## Y4Zn3Ga [R-3m]
vdW-DF-C09 results
DOS within ~0.4 eV of EF: 0.829 states/eV per atom

## trigonal Sn₂Si₉C [P3m1, No. 156]
hybrid DFT (HSE06) results
DOS within ~0.4 eV of EF: 0.125 states/eV per atom

## rhombohedral FeV₃Ti₂ [R-3m, No. 166], Nb at the Ti position, Nb doping level: 25%
hybrid DFT (HSE06) results
DOS within ~0.4 eV of EF: 0.460 states/eV per atom

## MoSi2-type PdTi₂, Rh at the Ti position, 1/18 substitution
WC results
DOS within ~0.4 eV of EF: 0.890 states/eV per atom

## tetragonal SnCu₄Sr₂Ge₃ [P-4m2, No. 115], neutral Cu vacancy (site 2 of 3), 30-atom supercell
OFR2 results
DOS within ~0.4 eV of EF: 0.444 states/eV per atom

## tetragonal RhTi₂Si₂ [P4/mbm, No. 127], As at the Si position, 1/12 substitution
r²SCAN+SOC results
DOS within ~0.4 eV of EF: 0.502 states/eV per atom

## rhombohedral Ti₃Zr₂C₅ [R-3m, No. 166], neutral Zr vacancy, 40-atom supercell
hybrid DFT (HSE06) results
DOS within ~0.4 eV of EF: 0.217 states/eV per atom

## monoclinic In₅GeSe₂S₂ [C2/m, No. 12]
AM05 results
DOS within ~0.4 eV of EF: 0.263 states/eV per atom

## monoclinic Ni₈Y₃Ca [Cm, No. 8], Co at the Ni position (site 3 of 4), 1/24 substitution
r²SCAN+rVV10 results
DOS within ~0.4 eV of EF: 0.738 states/eV per atom
spin polarization ratio near the Fermi energy: -13.05 %
total magnetization of the cell: 2.571 μB
max. atomic spin moment ms: 1.685 μB

## Mg4In3 [P63/m]
vdW-DF-C09 results
DOS within ~0.4 eV of EF: 0.397 states/eV per atom

## tetragonal CuIrMg₄ [P4/mmm, No. 123], neutral antisite Cu on the Mg sublattice (13-fold site), 24-atom supercell
AM05 results
DOS within ~0.4 eV of EF: 0.328 states/eV per atom

## tetragonal AlFe₂CrC [P4/mmm, No. 123]
HSE12 results
DOS within ~0.4 eV of EF: 0.268 states/eV per atom
spin polarization ratio near the Fermi energy: -17.13 %
max. atomic spin moment ms: 2.582 μB

## cubic Co₇Hf₄Ge₆ [Im-3m, No. 229]
MS0 results
DOS within ~0.4 eV of EF: 0.520 states/eV per atom

## Y8C3Se4O [R-3m]
v2-sregTM results
DOS within ~0.4 eV of EF: 0.258 states/eV per atom

## rocksalt TiC [Fm-3m, No. 225]
DFT (r2SCAN) results
DOS within ~0.4 eV of EF: 0.134 states/eV per atom
G_VRH: 193.0 GPa
VRH Young's modulus: 464.8 GPa
elastic stiffness constant C11: 523.4 GPa
elastic stiffness constant C12: 131.2 GPa
elastic stiffness constant C44: 191.0 GPa
lab value: shear modulus = 182 GPa (cubic, polycrystal, 293 K, isotropic average from single-crystal data), Young's modulus = 430 GPa (rocksalt), C11 = 512 GPa (single crystal), C12 = 113 GPa (NaCl structure), C44 = 175 GPa (NaCl structure)

## monoclinic ScGe₂ [C2/c, No. 15], Hf at the Sc position, 1/10 substitution
optB88-vdW results
DOS within ~0.4 eV of EF: 0.392 states/eV per atom

## IrSn [P-3m1], Y substituting for Ir, 1 in 18
DFT (PBEsol) results
DOS within ~0.4 eV of EF: 0.442 states/eV per atom

## hexagonal Ir₂Cr [P-62m, No. 189], neutral Ir vacancy (13-fold site), 27-atom supercell
DFT (r2SCAN) results
DOS within ~0.4 eV of EF: 0.951 states/eV per atom

## monoclinic Sn₇Ge₂Si₇ [P2, No. 3]
DFT (PBEsol) results
DOS within ~0.4 eV of EF: 0.071 states/eV per atom

## Ti3AuC [Cmcm], neutral Au vacancy, 30-atom cell
hybrid DFT (HSE06) results
DOS within ~0.4 eV of EF: 0.496 states/eV per atom

## cubic InPdBa [P2₁3, No. 198]
DFT (r2SCAN) results
DOS within ~0.4 eV of EF: 0.619 states/eV per atom

## MoIr2Co [I4/mmm]
r²SCAN+rVV10 results
DOS within ~0.4 eV of EF: 0.632 states/eV per atom
spin polarization ratio near the Fermi energy: -14.17 %
max. atomic spin moment ms: 1.787 μB

## orthorhombic Mn₂Fe₄GeGa [Amm2, No. 38]
HSEsol results
DOS within ~0.4 eV of EF: 0.471 states/eV per atom
spin polarization ratio near the Fermi energy: -43.32 %
max. atomic spin moment ms: 3.402 μB

## hexagonal Ti₅Ge₃O [P6₃/mcm, No. 193], neutral Ge vacancy, 36-atom supercell
DFT (r2SCAN) results
remark: doubtful: the average over energy may be far from the value at the Fermi level itself, and can even change the other way
DOS within ~0.4 eV of EF: 0.606 states/eV per atom